| compound | symmetry | case | theory | remark | result |
|---|---|---|---|---|---|
| cubic scandium oxide | - | chromium in an interstitial position | DD-RSH-CAM | - | Cr–O nearest-neighbour bond length for charge +4 1.86 Å; Cr–O nearest-neighbour bond length for charge +3 1.98 Å; Cr–O nearest-neighbour bond length for charge +2 2.03 Å; Cr–O nearest-neighbour bond length for charge +1 2.12 Å; Cr–O nearest-neighbour bond length for charge 0 2.16 Å |
| anatase titanium dioxide | - | chromium-on-titanium substitution | r2SCAN | - | Cr–O nearest-neighbour bond length for charge +2 1.79 Å; off-center displacement of Cr (charge state +2) 0.01 Å; Cr–O nearest-neighbour bond length for charge -1 1.95 Å; off-center displacement of Cr (charge state -1) 0.00 Å |
| HfZrO4 | P-1 | Cr on Zr's site, an ordered alloy | r2SCAN | - | Cr–O nearest-neighbour bond length for charge +2 1.67 Å; off-center displacement of Cr (charge state +2) 0.24 Å; Cr–O nearest-neighbour bond length for charge +1 1.68 Å; off-center displacement of Cr (charge state +1) 0.27 Å; Cr–O nearest-neighbour bond length for charge -2 1.96 Å; off-center displacement of Cr (charge state -2) 0.51 Å |
| alpha-gallium oxide | - | chromium in an interstitial position | r2SCAN | - | Cr–O nearest-neighbour bond length for charge +6 1.66 Å; Cr–O nearest-neighbour bond length for charge +5 1.70 Å; Cr–O nearest-neighbour bond length for charge +4 1.79 Å; Cr–O nearest-neighbour bond length for charge +3 1.96 Å; Cr–O nearest-neighbour bond length for charge +2 2.02 Å |
| alpha-quartz germanium dioxide | P3₁21 | chromium in an interstitial position | HSE06 | this charge state isn't settled | Cr–O nearest-neighbour bond length for charge +5 1.65 Å; Cr–O nearest-neighbour bond length for charge +3 2.00 Å; Cr–O nearest-neighbour bond length for charge +2 1.99 Å; Cr–O nearest-neighbour bond length for charge 0 1.85 Å |
| tetragonal barium titanate | P4mm | chromium-on-titanium substitution | r2SCAN | the perfect host is probably unstable at 0 K | Cr–O nearest-neighbour bond length for charge +2 1.67 Å; off-center displacement of Cr (charge state +2) 0.13 Å; Cr–O nearest-neighbour bond length for charge +1 1.77 Å; off-center displacement of Cr (charge state +1) 0.12 Å; Cr–O nearest-neighbour bond length for charge 0 1.78 Å; off-center displacement of Cr (charge state 0) 0.02 Å |
| cubic strontium titanate | Pm-3m | chromium in an interstitial position | r2SCAN | - | Cr–O nearest-neighbour bond length for charge +6 1.61 Å; Cr–O nearest-neighbour bond length for charge +5 1.60 Å; Cr–O nearest-neighbour bond length for charge +4 1.67 Å; Cr–O nearest-neighbour bond length for charge +3 1.87 Å; Cr–O nearest-neighbour bond length for charge +2 1.94 Å |
| ordered PbZr₀.₅Ti₀.₅O₃ | R3m | chromium in an interstitial position | r2SCAN | - | Cr–O nearest-neighbour bond length for charge +6 1.71 Å; Cr–O nearest-neighbour bond length for charge +5 1.72 Å; Cr–O nearest-neighbour bond length for charge +4 1.83 Å; Cr–O nearest-neighbour bond length for charge +3 1.93 Å; Cr–O nearest-neighbour bond length for charge +2 1.97 Å |
| tetragonal lead titanate | P4mm | chromium-on-titanium substitution | r2SCAN | - | Cr–O nearest-neighbour bond length for charge +2 1.61 Å; off-center displacement of Cr (charge state +2) 0.06 Å; Cr–O nearest-neighbour bond length for charge +1 1.60 Å; off-center displacement of Cr (charge state +1) 0.01 Å; Cr–O nearest-neighbour bond length for charge -1 1.88 Å; off-center displacement of Cr (charge state -1) 0.17 Å |
| polar orthorhombic zirconia | - | chromium-on-zirconium substitution | r2SCAN | - | Cr–O nearest-neighbour bond length for charge +2 1.64 Å; off-center displacement of Cr (charge state +2) 0.25 Å; Cr–O nearest-neighbour bond length for charge +1 1.64 Å; off-center displacement of Cr (charge state +1) 0.31 Å; Cr–O nearest-neighbour bond length for charge -2 2.02 Å; off-center displacement of Cr (charge state -2) 0.21 Å |
| hexagonal lanthanum oxide | - | chromium-on-lanthanum substitution | DD-RSH-CAM | - | Cr–O nearest-neighbour bond length for charge 0 1.86 Å; off-center displacement of Cr (charge state 0) 0.70 Å; Cr–O nearest-neighbour bond length for charge -1 2.00 Å; off-center displacement of Cr (charge state -1) 0.94 Å; Cr–O nearest-neighbour bond length for charge -3 1.98 Å; off-center displacement of Cr (charge state -3) 1.01 Å |
| rhombohedral lithium niobate | R3c | chromium-on-lithium substitution | r2SCAN | this charge state isn't settled | Cr–O nearest-neighbour bond length for charge +1 2.00 Å; off-center displacement of Cr (charge state +1) 0.27 Å |
| tetragonal rutile tin dioxide | - | chromium in an interstitial position | HSE06 | this charge state isn't settled | Cr–O nearest-neighbour bond length for charge +3 1.89 Å |
| bixbyite indium oxide | Ia-3 | chromium-on-indium substitution, 24d Wyckoff site with 6 oxygen neighbors, average site–O distance 2.19 Å | r2SCAN | this charge state isn't settled | Cr–O nearest-neighbour bond length for charge +3 1.74 Å; off-center displacement of Cr (charge state +3) 0.17 Å; Cr–O nearest-neighbour bond length for charge +2 1.78 Å; off-center displacement of Cr (charge state +2) 0.09 Å; Cr–O nearest-neighbour bond length for charge +1 1.91 Å; off-center displacement of Cr (charge state +1) 0.02 Å |
| ZnInGaO₄ (indium gallium zinc oxide) | R3m | chromium in an interstitial position | r2SCAN | - | Cr–O nearest-neighbour bond length for charge +3 2.00 Å |
| Cu₂O (cuprous oxide) | Pn-3m | chromium in an interstitial position | HSE06 | - | Cr–O nearest-neighbour bond length for charge 0 1.96 Å |
| B4 zinc oxide | - | chromium-on-zinc substitution | HSE06 | - | Cr–O nearest-neighbour bond length for charge +2 1.77 Å; off-center displacement of Cr (charge state +2) 0.01 Å; Cr–O nearest-neighbour bond length for charge +1 1.87 Å; off-center displacement of Cr (charge state +1) 0.07 Å |